B3LYP-D4/C-PCM with no outer waters run on [Ca(C4H4O6)(OH)(H2O)4]- (solvent: water), distorted octahedral, singlet, ligand bound by 1 carboxyl O, protonated at alcohol O ×2; ligand, in any protonation state: L-tartrate finished: O–H bond length of the H with the most positive partial charge = 0.969 Å, ZPE correction = 519.9 kJ mol⁻¹, calcium coordination number (CN) = 6
B3LYP-D4/C-PCM with no outer waters run on [As(H2PO4)2(OH)4]- (solvent: water), octahedral, singlet, ligand bound by 2 phosphoryl O, protonated at phosphoryl O ×4; ligand, in any protonation state: phosphate finished: O–H bond length of the H with the most positive partial charge = 0.973 Å, ZPE correction = 350.6 kJ mol⁻¹, arsenic coordination number (CN) = 6